orthorhombic ZnBeGe2O6 [C222] by r2SCAN meta-GGA => ρ 3.80 g/cm^3, E_hull (compound itself excluded from the hull) 91 meV atom⁻¹, cohesion energy 4.95 eV/atom
hexagonal barium yttrium telluride (BaYTe2) [P6_3/mmc] by r2SCAN meta-GGA => ρ 5.66 g/cm^3, E_hull (compound itself excluded from the hull) 50 meV atom⁻¹, cohesion energy 4.46 eV/atom, DOS at the Fermi level 0.51 per eV per atom
Ca4MgSi2N6 [Fddd] by r2SCAN meta-GGA => ρ 3.08 g/cm^3, E_hull (compound itself excluded from the hull) -6 meV atom⁻¹, cohesion energy 5.03 eV/atom
CsB3H8 [Fmm2] by r2SCAN meta-GGA => ρ 2.01 g/cm^3, cohesion energy 3.44 eV/atom
TlCuHfSe3 [Cmcm] by r2SCAN meta-GGA => ρ 7.91 g/cm^3, E_hull (compound itself excluded from the hull) -12 meV atom⁻¹, cohesion energy 4.32 eV/atom
tetragonal intermetallic Mg3NiPt2Sn3 [I-4m2] by DFT-LDA => ρ 8.39 g/cm^3, DOS at the Fermi level 0.44 per eV per atom
cubic magnesium oxide (MgO2) [Pa-3] by r²SCAN+rVV10 => ρ 3.34 g/cm^3, E_hull (compound itself excluded from the hull) 109 meV atom⁻¹, cohesion energy 4.44 eV/atom [experiment: density 3.3 g/cm³, cohesive energy 303.6 kcal/mol, or 4.388 eV per atom (single crystal, atomization enthalpy at 298.15 K)]
CaAu3P2 [R-3m] by r²SCAN+rVV10 => ρ 8.96 g/cm^3, cohesion energy 3.94 eV/atom, DOS at the Fermi level 0.182 per eV per atom
rhombohedral intermetallic Li5Tl2 [R-3m] by DFT (PBEsol) => ρ 5.82 g/cm^3, DOS at the Fermi level 0.34 per eV per atom
monoclinic sodium nickel ruthenium arsenide (Na2NiRuAs2) [P2_1/m] by r2SCAN meta-GGA => ρ 5.39 g/cm^3, E_hull (compound itself excluded from the hull) 15 meV atom⁻¹, cohesion energy 3.59 eV/atom, DOS at the Fermi level 0.40 per eV per atom
hexagonal tungsten boride (W2B7) [P6_3/mmc] by r2SCAN meta-GGA => ρ 9.66 g/cm^3, E_hull (compound itself excluded from the hull) 23 meV atom⁻¹, cohesion energy 6.84 eV/atom, DOS at the Fermi level 0.17 per eV per atom
post-perovskite NaCoF3 by r²SCAN+U => ρ 4.05 g/cm^3, E_hull (compound itself excluded from the hull) 15 meV atom⁻¹
monoclinic LiBi2SbO6 [P2_1/c] by r2SCAN meta-GGA => ρ 8.33 g/cm^3, E_hull (compound itself excluded from the hull) 33 meV atom⁻¹, cohesion energy 4.12 eV/atom
PtB [P63/mmc] by r2SCAN meta-GGA => ρ 14.13 g/cm^3, cohesion energy 6.08 eV/atom, DOS at the Fermi level 0.069 per eV per atom [experiment: PtB (hexagonal, P63/mmc): density 17.25 g/cm³ (theoretical density)]
monoclinic barium actinium niobium oxide (Ba2AcNb7O17) [P2/m] by r2SCAN meta-GGA => ρ 6.40 g/cm^3, E_hull (compound itself excluded from the hull) 37 meV atom⁻¹, DOS at the Fermi level 0.16 per eV per atom
cubic iridium platinum phosphide (IrPtP) [F-43m] by r2SCAN meta-GGA => ρ 15.68 g/cm^3, cohesion energy 5.75 eV/atom, DOS at the Fermi level 0.639 per eV per atom
Mg2Rh4TlSn [I41/amd] by r2SCAN meta-GGA => ρ 10.29 g/cm^3, E_hull (compound itself excluded from the hull) -4 meV atom⁻¹, cohesion energy 4.32 eV/atom, DOS at the Fermi level 0.18 per eV per atom
monoclinic potassium vanadium chloride (KVCl6) [C2/c] by r²SCAN+rVV10 => ρ 2.63 g/cm^3, E_hull (compound itself excluded from the hull) 15 meV atom⁻¹, cohesion energy 3.27 eV/atom
cubic potassium cobalt fluoride (K3CoF6) [Fm-3m] by r²SCAN+U => ρ 3.06 g/cm^3, E_hull (compound itself excluded from the hull) 26 meV atom⁻¹ [experiment: density 3.11 g/cm³ (cubic)]
monoclinic copper gallium sulfide (CuGaS2) [P2_1/m] by r²SCAN+rVV10 => ρ 4.19 g/cm^3, E_hull (compound itself excluded from the hull) 237 meV atom⁻¹, cohesion energy 3.81 eV/atom [experiment: CuGaS2 (gallite, chalcopyrite type, I-42d): density 4.37 g/cm³ (from X-ray cell)]
monoclinic Li2Si4O9 [P2] by r²SCAN+rVV10 => ρ 2.14 g/cm^3, cohesion energy 6.10 eV/atom
hexagonal YB3O6 [P-6m2] by r2SCAN meta-GGA => ρ 2.28 g/cm^3, E_hull (compound itself excluded from the hull) 97 meV atom⁻¹, cohesion energy 6.84 eV/atom
Sr2Hg2PbBi [P3m1] by HSE06 hybrid DFT => ρ 8.69 g/cm^3
fcc ErH2 by r2SCAN meta-GGA => ρ 8.49 g/cm^3, E_hull (compound itself excluded from the hull) -27 meV atom⁻¹, DOS at the Fermi level 0.20 per eV per atom [experiment: density 8.36 g/cm³ (fluorite)]
delta′-NbN [P63/mmc] by r2SCAN meta-GGA => ρ 8.33 g/cm^3, E_hull (compound itself excluded from the hull) 21 meV atom⁻¹, cohesion energy 6.92 eV/atom, DOS at the Fermi level 0.17 per eV per atom [experiment: NbN (NaCl type, Fm-3m): cohesive energy 7.405 eV per atom; NbN (δ, cubic, Fm-3m): density 8.3 g/cm³]
cubic cesium potassium magnesium fluoride (CsKMg2F6) [Fm-3m] by r2SCAN meta-GGA => ρ 4.03 g/cm^3, E_hull (compound itself excluded from the hull) 43 meV atom⁻¹, cohesion energy 4.52 eV/atom
orthorhombic ordered Ba0.5Ca0.5Au [Pmmn] by r2SCAN meta-GGA => ρ 8.01 g/cm^3, E_hull (compound itself excluded from the hull) 34 meV atom⁻¹, cohesion energy 3.53 eV/atom, DOS at the Fermi level 0.56 per eV per atom
L12 TiAl3 by r2SCAN meta-GGA => ρ 3.45 g/cm^3, E_hull (compound itself excluded from the hull) 33 meV atom⁻¹, cohesion energy 4.27 eV/atom, DOS at the Fermi level 0.55 per eV per atom [experiment: TiAl3 (I4/mmm): density 3.36 g/cm³]
PdCd2 [Pnma] by r2SCAN meta-GGA => ρ 10.09 g/cm^3, E_hull (compound itself excluded from the hull) 5 meV atom⁻¹, cohesion energy 2.41 eV/atom, DOS at the Fermi level 0.26 per eV per atom
orthorhombic zinc aluminum selenide (ZnAl2Se4) [Pmm2] by r2SCAN meta-GGA => ρ 4.24 g/cm^3, E_hull (compound itself excluded from the hull) 51 meV atom⁻¹, cohesion energy 3.62 eV/atom [experiment: ZnAl2Se4 (I-4): density 4.37 g/cm³ (direct experimental density, not x-ray)]
tetragonal ytterbium thallium hydride (Yb3Tl2H2) [I4/mmm] by r2SCAN meta-GGA => ρ 10.78 g/cm^3, cohesion energy 2.76 eV/atom, DOS at the Fermi level 0.691 per eV per atom
monoclinic LiSbSe2 [C2/c] by r2SCAN meta-GGA => ρ 4.89 g/cm^3, E_hull (compound itself excluded from the hull) -1 meV atom⁻¹, cohesion energy 3.01 eV/atom